## Sr<sub>6</sub>MgAg intermetallic, (100)-oriented film, approximately 9 Å in thickness, {110}-oriented in the parent tetragonal frame, zinc in place of the outermost magnesium
HSE results
computed E<sub>gap</sub>: 0.0 eV

## Mg<sub>3</sub>Hf<sub>2</sub> intermetallic (space group R-3m, rhombohedral), (11-20) facet, thickness t = 6.3 Å
LDA results
remark: doubtful: it includes the strain energy of another functional's geometry
surface formation energy: 1.4 J/m²

## Y<sub>2</sub>IrSi (yttrium iridium silicide) (space group Amm2, orthorhombic)
PET-OMat-S (machine-learned potential) results
remark: without LO-TO splitting
highest phonon wavenumber at q = 0 (without LO–TO splitting): 312 cm-1

## FeCoPt4Ni2 (space group I4/mmm)
HSE results
remark: doubtful: it includes the strain energy of another functional's geometry
formation energy per atom: -0.4 eV atom⁻¹

## BaAuNiF<sub>6</sub> (barium gold nickel fluoride) (space group C2, monoclinic)
HSE results
volume per atom: 17 Å3/atom

## PdBr<sub>3</sub> (palladium bromide) (space group C2/m, monoclinic), free-standing 2D crystal, 2-layer stack
r²SCAN+D3(BJ)-ATM results
work function φ: 6.0 eV

## HfZr<sub>2</sub>Ga<sub>2</sub> intermetallic (space group P4/mbm, tetragonal), (100) facet, thickness t = 10.8 Å
r²SCAN+SOC results
remark: doubtful: it includes the strain energy of another functional's geometry
surface formation energy: 2.2 J/m²

## Zr2RhAu6 (space group C2/m)
SCAN+rVV10 results
density of states N(E) averaged over approximately E<sub>F</sub> ± 0.2 eV: 0.378 states/eV per atom

## NbMoSi (space group P-62m), (10-10) surface, 6.0 Å film
PET-OMat-S (machine-learned potential) results
surface formation energy: 2.5 J/m²

## beta′-MoO<sub>3</sub>, Zr substitutional on Mo (Zr<sub>Mo</sub>) (site 2 of 2), 1/8 substitution
r²SCAN+rVV10 results
total magnetization of the cell: 2 μB
highest spin magnetic moment among all atomic sites: 0.742 μB

## MgZn3Se2Te2 (space group Cm)
GGA-PBEsol results
formation energy per atom: -0.6 eV atom⁻¹

## CaZnIn<sub>5</sub> intermetallic (space group P4/mmm, tetragonal), Au substitutional on Zn (Au<sub>Zn</sub>), 1/4 substitution
r²SCAN results
density of states N(E) averaged over approximately E<sub>F</sub> ± 0.4 eV: 0.400 states/eV per atom

## V3WRu2 (space group Cmmm), (010) surface, 6.4 Å film
HSE results
remark: doubtful: it includes the strain energy of another functional's geometry
surface formation energy: 3.4 J/m²

## MgSc<sub>2</sub>Zn intermetallic (space group P4mm, tetragonal), neutral Mg vacancy (V<sub>Mg</sub>), 32-atom supercell, elemental reference states
GGA-PBEsol results
defect formation energy: 1.7 eV

## Ti<sub>12</sub>Ir<sub>2</sub>CuNi intermetallic (space group Fm-3, cubic)
MACE-MPA-0 (machine-learned potential) results
Hill-averaged shear modulus G<sub>H</sub>: 37.86 GPa
Young's modulus (Voigt–Reuss–Hill average): 104.9 GPa
maximum zone-centre vibrational frequency of the computational cell: 260.7 cm-1
Ti<sub>6</sub>IrCu–Ti<sub>6</sub>IrNi mixing energy (Pm-3 endmembers as reference): -0.255 meV per atom
ν<sub>H</sub>: 0.386
v<sub>L</sub> (polycrystal): 5.270 km/s

## Ca<sub>6</sub>Sn<sub>2</sub>NF (space group I4/mmm, tetragonal), Ge substitutional on Sn (Ge<sub>Sn</sub>), 1/6 substitution
ωB97X results
computed width of the largest electronic gap close to E<sub>F</sub>: 3.977 eV
computed occupied-unoccupied gap: 3.977 eV

## Sc<sub>3</sub>ZnS (scandium zinc sulfide) (space group Cmcm, orthorhombic)
PET-MAD-S 1.6 (machine-learned potential) results
Hill-averaged shear modulus G<sub>H</sub>: 37.29 GPa
Young's modulus (Voigt–Reuss–Hill average): 95.10 GPa
ν<sub>H</sub>: 0.275
v<sub>L</sub> (polycrystal): 5.629 km/s
v<sub>t</sub> (polycrystal): 3.135 km/s
Θ<sub>D</sub> (elastic): 380.8 K

## Ca<sub>6</sub>AgGa<sub>5</sub> intermetallic (space group Cmmm, orthorhombic), (010) facet, thickness t = 15.3 Å
PET-OMat-S (machine-learned potential) results
surface formation energy: 0.6 J/m²

## Ba5Bi3O (space group Fmmm), neutral O vacancy, 36-atom cell, from the pure elements
HSE results
remark: doubtful: it includes the strain energy of another functional's geometry
defect formation energy: 4.6 eV

## Ba<sub>2</sub>Zn<sub>6</sub>Sn<sub>3</sub> intermetallic (space group P31m, trigonal), La substitutional on Ba (La<sub>Ba</sub>), 1/6 substitution
optB86b-vdW results
remark: doubtful: it includes the strain energy of another functional's geometry
substitutional energy: -0.2 eV

## (010)-oriented Hf<sub>4</sub>Zr<sub>2</sub>CN<sub>5</sub> surface (space group C2/m, monoclinic), thickness t = 4.8 Å
GGA-PBEsol results
surface formation energy: 3.2 J/m²

## Ti<sub>4</sub>Mo<sub>5</sub> intermetallic (space group Fmmm, orthorhombic)
GGA-PBEsol results
density of states N(E) averaged over approximately E<sub>F</sub> ± 0.4 eV: 1.211 states/eV per atom

## V4Fe5Ga (space group P4/mmm), (110) surface, 4.0 Å film
LDA results
remark: doubtful
density of states N(E) averaged over approximately E<sub>F</sub> ± 0.2 eV: 1.099 states/eV per atom
spin polarisation near the Fermi level: -30.78 %
highest spin magnetic moment among all atomic sites: 0.990 μB

## TaMoCuAl<sub>8</sub> intermetallic (space group Cm, monoclinic), neutral Al vacancy (V<sub>Al</sub>) (next to 8 Al, 1 Mo and 3 Ta), 33-atom supercell, elemental reference states
MACE-MPA-0 (machine-learned potential) results
defect formation energy: 1.9 eV

## Y3Rh2AgIn3 (space group P31m), neutral Rh-on-Y antisite, 27-atom cell
HSE results
density of states N(E) averaged over approximately E<sub>F</sub> ± 0.4 eV: 0.454 states/eV per atom

## (100)-oriented tetragonal double perovskite Sr<sub>2</sub>ZnWO<sub>6</sub> surface, thickness t = 8.3 Å
HSE results
computed E<sub>g</sub> (direct): 3.848 eV

## BaAl<sub>2</sub>Si<sub>2</sub> (barium aluminum silicide) (space group I4/mmm, tetragonal), (101) facet, thickness t = 8.0 Å
GGA-PBEsol results
density of states N(E) averaged over approximately E<sub>F</sub> ± 0.2 eV: 0.309 states/eV per atom

## WCrO<sub>4</sub> (tungsten chromium oxide) (space group Cmmm, orthorhombic)
SevenNet-l3i5 (machine-learned potential) results
remark: not the ground state; doubtful: it relaxed to a cell whose proportions differ from the given one's by over 8%
volume per atom: 11 Å3/atom

## In<sub>6</sub>Sn intermetallic (space group R-3, rhombohedral), (10-10) facet, thickness t = 8.1 Å
GGA-PBEsol results
surface formation energy: 0.4 J/m²

## YPt<sub>2</sub>Pd<sub>3</sub> intermetallic (space group R-3m, rhombohedral), (0001) facet, thickness t = 7.0 Å
r²SCAN+SOC results
work function φ: 4.2 eV

## YB<sub>6</sub> (yttrium boride) (space group Pm-3m, cubic), Sb substitutional on Y (Sb<sub>Y</sub>), 1/8 substitution
r²SCAN+rVV10 results
substitutional energy: 7.3 eV

## B<sub>2</sub>S<sub>2</sub>O<sub>9</sub> (space group C2, monoclinic), free-standing 2D crystal, 1-layer-thick film
rVV10 results
computed E<sub>g</sub> (direct): 6.676 eV